Computed values

chalcopyrite zinc silicon nitride (+1% biaxial (001) strain at constant perpendicular cell length) was studied in r²SCAN, where its mean distance to the nearest neighbour equals 1.831 Å, its shortest distance from N to its first shell of neighbours equals 1.755 Å and its longest distance from N to its first shell of neighbours equals 1.755 Å.
Hf4FeNi in P4/mmm, #123 (lattice fixed to that of Ti4FeNi) was studied in r²SCAN, where its mean distance to the nearest neighbour equals 2.566 Å and its mean distance from the Hf site to its 14 nearest neighbours equals 2.838 Å.
CsBrF2 in Pnnm (+1.5% biaxial strain in the (010) plane, other dimensions held) was studied in r²SCAN, where its mean distance to the nearest neighbour equals 2.254 Å, its shortest distance from F to its first shell of neighbours equals 1.974 Å and its longest distance from F to its first shell of neighbours equals 1.974 Å.
beta-mercury sulfide ([110]–[001] shear strain: +3.6%) was studied in PBEsol, where its mean distance to the nearest neighbour equals 2.547 Å, its shortest distance from Hg to its first shell of neighbours equals 2.547 Å and its longest distance from Hg to its first shell of neighbours equals 2.554 Å.
Li2Cu in I4/mmm, #139 (lattice fixed to that of Ag2Cu) was studied in r²SCAN, where its mean distance to the nearest neighbour equals 2.604 Å and its mean distance from the Li site to its 12 nearest neighbours equals 2.860 Å.
Within r²SCAN, CdSiPAs in I212121 (on the lattice of MgSiPAs) is found to have a mean distance to the nearest neighbour of 2.351 Å and a mean distance from the Cd site to its 4 nearest neighbours of 2.595 Å.
Within r²SCAN, Ag2SnCl6 in R-3 is found to have a mean distance to the nearest neighbour of 2.516 Å, a lattice constant a of 6.724 Å and a mean distance from the Sn site to its 6 nearest neighbours of 2.463 Å.
Al5BN6 in P31m, #157 (+3% uniaxial deformation along [0001], cell otherwise fixed) was studied in r²SCAN, where its mean distance to the nearest neighbour equals 1.781 Å, its shortest distance from B to its first shell of neighbours equals 1.651 Å and its longest distance from B to its first shell of neighbours equals 1.653 Å.